Crystal & Symmetry & System & Theory & Result \\
\hline
Ge5Si2C & Cm & - & DFT (r2SCAN) & lattice constant a 12.52 Å; lattice constant b 3.778 Å; lattice constant c 6.568 Å \\
Zr$_{2}$TiVS$_{8}$ & P$\bar{3}$m1 & Se dopant on a S site (Se$_{S}$) (site 1 of 4), substitution level 1/24 & r²SCAN+D3(BJ) & lattice constant a 3.526 Å; lattice constant c 22.94 Å; mean distance from the doped site to its 3 nearest neighbours 2.574 Å; change in volume per atom 0.558 % \\
ordered W$_{0.25}$Mo$_{0.75}$S$_{0.25}$Te$_{1.75}$ & Cm & - & r²SCAN+rVV10 & lattice constant a 28.85 Å; lattice constant b 3.493 Å; lattice constant c 6.043 Å \\
RuCo2Ni2 & C2/m & - & DFT (PBEsol) & lattice constant a 8.294 Å; lattice constant b 2.507 Å; lattice constant c 6.106 Å; density 10.13 g/cm³; mean distance to the nearest neighbour 2.450 Å; β of the conventional cell 119.7 ° \\
TiAu4 & I4/m & Al substituting for Au, 6.25% Al & DFT (r2SCAN) & lattice constant a 6.423 Å; lattice constant c 4.092 Å; mean distance from the doped site to its 12 nearest neighbours 2.854 Å; change in volume per atom -0.450 % \\
YCu$_{4}$Al$_{2}$ & I4/mmm & - & DFT (r2SCAN) & lattice constant a 6.354 Å; lattice constant c 5.106 Å; density 6.396 g/cm³; mean distance to the nearest neighbour 2.508 Å; mean distance from Al to its 10 nearest neighbours 2.622 Å \\
AlSeO$_{4}$F & P$\bar{1}$ & - & DFT (r2SCAN) & lattice constant a 5.198 Å; lattice constant b 5.245 Å; lattice constant c 6.934 Å \\
TaMo$_{3}$Se$_{6}$Te$_{2}$ & Cm & - & r²SCAN+D3(BJ) & lattice constant a 27.11 Å; lattice constant b 3.398 Å; lattice constant c 5.884 Å; density 7.505 g/cm³; mean distance to the nearest neighbour 2.571 Å; β of the conventional cell 102.1 ° \\